Computed values

reaction Ir(hfac)(CO)2* → Ir(CF3C(O)CC(CF3)O)(CO)2* + H* on Ir(100), hfac: hexafluoroacetylacetonate
functional: harmonic transition-state theory on r²SCAN+rVV10//rev-vdW-DF2
remark: the same calculation in rev-vdW-DF2 missed its lab check on barriers; it probably has a faster way to split
log10(k_1/s⁻¹), forward step, T = 200 °C: 8.3
log10(k_1/s⁻¹), forward step, T = 300 °C: 9.1
log10(k_1/s⁻¹), forward step, T = 400 °C: 9.7
log10 of the reverse rate constant in s⁻¹ at 300 °C, per site at unit coverages: 3.4
log10 of the fraction of gas-phase collisions with the surface that lead to reaction at 300 °C: 0.0

uncovered (110) face of molybdenum, band of the rock of CH3 bonded to C (mixed with the wag of CH2 bonded to C and three Mo; C-C stretch of CH3 bonded to C; the higher in wavenumber of 2 such; one mode per cell) at the reacting site before the step Et* → CH2=CH2* + H* (earlier: Et is adsorbed alone), simulation cell of 1.1 nm²
functional: r²SCAN+rVV10
remark: such values missed their lab check in r2SCAN+rVV10
harmonic vibrational frequency: 1045 cm^-1
harmonic freq. (deuterated, H → D): 766 cm^-1